Computed values

Compound & Functional & Remark & Result \\
\hline
Nb3Te(111) [Pm-3n]/HfSe2(0001) [P-3m1] interface & r2SCAN+rVV10 with HSE06 band edges & this method failed a lab check: a barrier's change between two metals on one substrate & electron barrier 0.17 eV; hole barrier 0.83 eV \\
Gd3Si5/Si(111) Schottky contact, with Pt segregated at the interface & r2SCAN with HSE06 band edges & this method failed its lab check; 4f levels left out & electron barrier 0.19 eV; hole barrier 0.93 eV \\
Ru(0001) on LiF(110) (rock salt structure) & r2SCAN+rVV10 with HSE06 band edges & - & electron barrier 6.16 eV \\
Mo5Ge3(100) [I4/mcm]/Zr3GeO8(001) [I-42m] interface & r2SCAN+rVV10 with HSE06 band edges & this method failed a lab check: a barrier's change between two metals on one substrate & electron barrier 1.28 eV; hole barrier 4.44 eV \\